Computed values

| Formula | Functional | Plasma frequency [eV] | Rms Fermi velocity [×10⁵ m/s] | Resistivity times mean free path [×10⁻¹⁶ Ω m²] | Lowest plasma frequency [eV] | Highest plasma frequency [eV] | Resistivity times mean free path along best axis [×10⁻¹⁶ Ω m²] |
|---|---|---|---|---|---|---|---|
| C11b Ti2Pd | r²SCAN | 4.60 | 4.74 | 11.2 | 3.98 | 4.88 | 10.1 |